Calculated properties

| compound | case | functional | IAO charge on La [e] | intrinsic atomic orbital charge on the ethylenediaminetetraacetate ligand [e] | average IAO charge per water ligand [e] | q<sub>IAO</sub>(most positive H) [e] |
|---|---|---|---|---|---|---|
| aqueous [La(C10H12N2O8)(H2O)3]⁻ | roughly capped square antiprismatic, singlet, ligand bound by 2 amine N and 4 carboxyl O; ligand, in any protonation state: ethylenediaminetetraacetate | ωB97M-V/SMD//B3LYP-D4 with no outer waters | 1.58 | -2.81 | 0.08 | 0.419 |